Simulation summary

HSE06 hybrid DFT predicts that interstitial H in amorphous In-Ga-Zn oxide (In:Ga:Zn = 2:1:1) (mean over 4 sites with 1 In + 1 Zn around the site) (remark: a learned potential made the glass; probably too shallow; leaves out levels buried in the valence band) has an EKS − E_CBM for the occupied H level, q = -1 of -1.66 eV.
r2SCAN on r2SCAN+rVV10 geometries predicts that a surface O atom (bonded to 3 Ti; accepting an H bond from N; 0.1 Å below the adsorbate-free surface's top heavy atom) beside reacted trimethyl(pyrrolidino)silane (turned into C7H18NSi (with H from the slab, with no bond to the surface)) on (111) surface of TiN with a full oxygen overlayer where the next nitrogen layer would lie and hydrogen on every third oxygen atom (at a coverage of 1.08/nm²) (remark: an idealized termination; other products may be lower; the hole is probably overscreened in this small cell) has a final-state partial charge on O from Bader analysis, including the charge of the core hole of -0.83 e.
optB86b-vdW on r2SCAN geometries predicts that Ag_i in TaN (P-6m2) (remark: not checked against measurements; a lower, disordered structure isn't counted; it pushes an atom of N off its site) has a dissolution energy of Ag, referenced to bulk Ag of 13.98 eV.
RPBE//rev-vdW-DF2 gives the reaction SiClF* → SiCl* + F* on Si-terminated CoSi2(111) an activation energy (Ea) relative to the adsorbed reactant state of 0.96 eV.
transition-state theory on rev-vdW-DF2//r2SCAN+rVV10 predicts that the reaction Si-H* + B2H6 → Si-B2H5* + H2 on silicon (100) surface, 2×1 dimer reconstruction, with one hydrogen atom on each dimer atom (1.18 nm² supercell, gas pressure 10 Pa) (remark: this method missed its lab check on sticking probabilities; a lower path may exist; other bonds change too) has a log₁₀ of the net reaction rate per surface site (s⁻¹) at 150 °C, side reactions ignored of -11.6, a log₁₀ of the net reaction rate per surface site (s⁻¹) at 250 °C, side reactions ignored of -8.9, a log₁₀ of the net reaction rate per surface site (s⁻¹) at 350 °C, side reactions ignored of -7.1 and a log₁₀ of the net reaction rate per surface site (s⁻¹) at 450 °C, side reactions ignored of -5.7.
LAK + defect scattering theory predicts that v_Si in Pd2Si (P-62m) (crystallographic Si site with multiplicity 1 and Wyckoff letter b) (remark: not checked against measurements; the crystal distorts easily, so it may depend on the cell; may not be converged with the cell's size) has a Δρ0,avg/c in the dilute limit of 34.2 μΩ cm per at.%.
r2SCAN meta-GGA gives S bound to the Al vacancy in AlIr (Pm-3m) (6 Ir and 2 Al around S, counting Al vacancy formation relative to pure Al, S supplied by H2S with loss of H2) (remark: not checked against measurements; the real crystal is probably full of vacancies, unlike this ideal one) a solution energy without ZPE correction of 5.22 eV and a heat of solution with zero-point correction of 5.14 eV.
r2SCAN (VASP) predicts that Sb on C's site at the intrinsic stacking fault on (111) in C (Fd-3m) (charge +1) (remark: not checked against measurements) has a ΔE_seg (site adjacent to the fault plane, nearest position, negative = segregation favored) of -0.799 eV.